According to DFT-r2SCAN, platinum digermanide (space group P1̄) has a lightness (L*) of 78, a CIELAB a* of 1, a yellowness (b*) of 1 and a C* (CIELAB color) of 1.
According to DFT-r2SCAN, ZnAgMg₂Ba (space group I4mm) has a lightness (L*) of 86, a CIELAB a* of -2, a yellowness (b*) of -4 and a C* (CIELAB color) of 5.
At the r2SCAN+rVV10 level, NiLa₄Te₃ (space group Cmmm) shows a lightness (L*) of 61, a CIELAB a* of -1, a yellowness (b*) of 2 and a C* (CIELAB color) of 2.
At the DFT-r2SCAN level, La2ScIr4Si3 (space group P-4m2) shows a lightness (L*) of 71, a CIELAB a* of -1, a yellowness (b*) of -4 and a C* (CIELAB color) of 4.
According to DFT-r2SCAN, Al₃ZnPt₄ (space group I4/mmm) has a lightness (L*) of 73, a CIELAB a* of 3, a yellowness (b*) of 0.00 and a C* (CIELAB color) of 3.
At the DFT-r2SCAN level, CuFeP₆ (space group C2/m) shows a lightness (L*) of 73, a CIELAB a* of 1, a yellowness (b*) of -1 and a C* (CIELAB color) of 2.
According to DFT-r2SCAN, CoNi2Pd (space group R3m) has a lightness (L*) of 88, a CIELAB a* of 0.00, a yellowness (b*) of 2 and a C* (CIELAB color) of 2.
At the DFT-r2SCAN level, Au₂CuTe₄ (space group C2/m) shows a lightness (L*) of 84, a CIELAB a* of 6, a yellowness (b*) of 11 and a C* (CIELAB color) of 13.
According to DFT-r2SCAN, Au8GaSb2 (space group C2/m) has a lightness (L*) of 86, a CIELAB a* of 0.00, a yellowness (b*) of 4 and a C* (CIELAB color) of 4.
At the DFT-r2SCAN level, Al₄GaIr (space group I4₁/amd) shows a lightness (L*) of 69, a CIELAB a* of 6, a yellowness (b*) of -9 and a C* (CIELAB color) of 11.
At the DFT-r2SCAN level, Sr2MgIn4Ga3 (space group P-4m2) shows a lightness (L*) of 83, a CIELAB a* of 1, a yellowness (b*) of 0.00 and a C* (CIELAB color) of 1.
According to DFT-r2SCAN, AlCu₂Ca₂ (space group Immm) has a lightness (L*) of 88, a CIELAB a* of 0.00, a yellowness (b*) of 6 and a C* (CIELAB color) of 6.
At the DFT-r2SCAN level, AgHf₂N (space group Cmcm) shows a lightness (L*) of 79, a CIELAB a* of 1, a yellowness (b*) of 6 and a C* (CIELAB color) of 6.
According to r2SCAN+rVV10, NbTaTe₄ (space group P6̄m2) has a lightness (L*) of 67, a CIELAB a* of 0.00, a yellowness (b*) of -2 and a C* (CIELAB color) of 2.
According to DFT-r2SCAN, Sc₄BiTe₂Se (space group P2/m) has a lightness (L*) of 62, a CIELAB a* of 4, a yellowness (b*) of -3 and a C* (CIELAB color) of 4.
At the DFT-r2SCAN level, ZnRuMnV (space group F4̄3m) shows a lightness (L*) of 77, a CIELAB a* of 1, a yellowness (b*) of -2 and a C* (CIELAB color) of 3.
At the DFT-r2SCAN level, ZrTi2InN (space group P4/mmm) shows a lightness (L*) of 78, a CIELAB a* of -3, a yellowness (b*) of 1 and a C* (CIELAB color) of 4.
At the DFT-r2SCAN level, Y4SiAs2Se (space group I-4m2) shows a lightness (L*) of 66, a CIELAB a* of 0.00, a yellowness (b*) of 1 and a C* (CIELAB color) of 1.
At the DFT-r2SCAN level, MgAg₃Y₂Se₆ (space group C2/m) shows a lightness (L*) of 53, a CIELAB a* of -1, a yellowness (b*) of -11 and a C* (CIELAB color) of 11.
At the DFT-r2SCAN level, Sn₃NiSr₂ (space group Fmmm) shows a lightness (L*) of 71, a CIELAB a* of 0.00, a yellowness (b*) of -1 and a C* (CIELAB color) of 1.
According to r2SCAN+rVV10, La4Sb2AsN2 (space group C2/m) has a lightness (L*) of 59, a CIELAB a* of 0.00, a yellowness (b*) of -6 and a C* (CIELAB color) of 6.
According to DFT-r2SCAN, PtSc (space group Pnma) has a lightness (L*) of 76, a CIELAB a* of -4, a yellowness (b*) of 2 and a C* (CIELAB color) of 4.
According to DFT-r2SCAN, Al₃Ag₇Sr₂ (space group P2/m) has a lightness (L*) of 84, a CIELAB a* of 4, a yellowness (b*) of 12 and a C* (CIELAB color) of 13.
At the DFT-r2SCAN level, InAuPd₆ (space group C2/m) shows a lightness (L*) of 82, a CIELAB a* of 2, a yellowness (b*) of 5 and a C* (CIELAB color) of 5.
At the r2SCAN+rVV10 level, MgSrSb₂ (space group I4/mmm) shows a lightness (L*) of 55, a CIELAB a* of 3, a yellowness (b*) of -16 and a C* (CIELAB color) of 16.
According to DFT-r2SCAN, ScYPTe (space group R3m) has a lightness (L*) of 64, a CIELAB a* of 5, a yellowness (b*) of -1 and a C* (CIELAB color) of 5.
According to DFT-r2SCAN, AuPdHfSc (space group F4̄3m) has a lightness (L*) of 72, a CIELAB a* of 6, a yellowness (b*) of 27 and a C* (CIELAB color) of 28.
At the DFT-r2SCAN level, Rh3IrGe4 (space group Pm) shows a lightness (L*) of 75, a CIELAB a* of -2, a yellowness (b*) of 0.00 and a C* (CIELAB color) of 2.
According to DFT-r2SCAN, Zn₂Cu₄Ni₃ (space group C2/m) has a lightness (L*) of 81, a CIELAB a* of 2, a yellowness (b*) of 1 and a C* (CIELAB color) of 2.
According to DFT-r2SCAN, Sn₅In₂Mg (space group Imm2) has a lightness (L*) of 94, a CIELAB a* of 0.00, a yellowness (b*) of 0.00 and a C* (CIELAB color) of 0.00.
According to DFT-r2SCAN, Pt₂PaLaGe₂ (space group P3̄m1) has a lightness (L*) of 71, a CIELAB a* of 2, a yellowness (b*) of -3 and a C* (CIELAB color) of 4.
According to DFT-r2SCAN, ZnAgPt₆ (space group P4/mmm) has a lightness (L*) of 87, a CIELAB a* of 2, a yellowness (b*) of 3 and a C* (CIELAB color) of 4.